When Bi substituting for Ge in Fe13Ge3 in Pm-3m (1 in 6) is calculated with r2SCAN+rVV10, the DOS near E<sub>F</sub> (about ±0.4 eV) is 0.643 states/eV per atom, the spin polarisation in the vicinity of the Fermi level is -43.69 % and the maximum atom-resolved spin moment is 2.881 μ_B.

When a substitutional In impurity at the Al site (InAl) (6-fold site) in Cu<sub>2</sub>Al<sub>3</sub> in P-3m1 (substitution level 1/18) is calculated with HSE, the DOS near E<sub>F</sub> (about ±0.4 eV) is 0.218 states/eV per atom.

When a neutral vacant In site (VIn) in Y<sub>4</sub>InSe<sub>3</sub> in I4/mmm (supercell size: 32 atoms) is calculated with r2SCAN+D3(BJ), the DOS near E<sub>F</sub> (about ±0.4 eV) is 0.368 states/eV per atom.

When BaMg5Ga2 in Immm is calculated with SCAN, the DOS near E<sub>F</sub> (about ±0.4 eV) is 0.387 states/eV per atom.

We ran GGA-PBEsol on LaPt5Sb in P-1 and found that its DOS near E<sub>F</sub> (about ±0.4 eV) is 0.531 states/eV per atom.

We ran LAK on a neutral vacant Mo site (Va<sub>Mo</sub>) (site 1 of 5) in Ti<sub>2</sub>VMo<sub>5</sub>N<sub>4</sub> in Pmm2 (supercell size: 24 atoms) and found that its DOS near E<sub>F</sub> (about ±0.4 eV) is 0.536 states/eV per atom.

We ran GGA-PBEsol on a neutral vacant As site (VAs) in SrPd<sub>2</sub>SnAs in P4/nmm (supercell size: 30 atoms) (remark: doubtful: it relaxed to a cell whose proportions differ from the given one's by over 8%) and found that its DOS near E<sub>F</sub> (about ±0.4 eV) is 0.489 states/eV per atom.

When neutral interstitial H (H<sub>i</sub>) in Y<sub>3</sub>AgIn<sub>5</sub> in P31m (supercell size: 27 atoms) is calculated with GGA-PBEsol, the DOS near E<sub>F</sub> (about ±0.4 eV) is 0.436 states/eV per atom.